Task: estimate the DFT (PBEsol) result for ScLuCaTe₂Se₂ in #10.
Answer: V/N 28.2 Å³ per atom

Q: What does hybrid DFT (HSE06) give for SnGe₃Se₄ in #6 (ε_[010] = -1.2%, uniaxial)?
A: The computed minimum direct energy gap is 1.359 eV.

Task: estimate the DFT-LDA result for PdNi in #164.
Answer: magnetization M 0.48 μB/atom

Task: estimate the DFT (r2SCAN) result for SnSi₅Ge₆ in #8 (remark: doubtful: it includes the strain energy of another functional's geometry).
Answer: E_f 0.05 eV/atom

Q: What does optB88-vdW give for Sn₄S₅Se₃ in #6?
A: The E_f is -0.49 eV/atom.

Task: estimate the PW91 result for B2 AlIr in #221.
Answer: Poisson's ratio ν_H in the Hill approximation 0.323, longitudinal acoustic velocity (polycrystalline average) 5.194 km s⁻¹, shear sound speed (polycrystalline) 2.654 km s⁻¹ and Debye temperature from elastic constants 369.3 K

Task: estimate the DFT (PBEsol) result for Li₂HSCl in #74.
Answer: mean clamped-ion dielectric constant 2.740 and directionally averaged long-wavelength refractive index 1.655

Experiment gives GaN (P63mc) a band gap of 3.39 eV (bulk).
Q: What does HSE06+SOC give for GaN in #194?
A: The computed minimum direct energy gap is 2.675 eV.

Q: What does DFT (PBEsol) give for Cu₄Cl₃Br in #156?
A: The E_f is -0.38 eV/atom.

Task: estimate the DFT (PBEsol) result for Cu4In3GaO8 in P2/m (+1% uniaxial strain along [100]).
Answer: V/N 13.0 Å³ per atom

Experiment gives WO3 (P4/nmm) a = 5.25, c = 3.915 Å (α (tetragonal), phase stable 720 to 900 C). Experiment gives WO3 (monoclinic, P21/c) a density of 7.2 g/cm³.
Task: estimate the DFT (PBEsol) result for WO3 in P4/nmm.
Answer: ρ 6.924 g/cc, length of lattice vector a 5.314 Å and cell length c 3.938 Å

Task: estimate the DFT (PBEsol) result for In₈P₇As in #42 (under biaxial strain of +2% in the (001) plane).
Answer: computed energy band gap 0.21 eV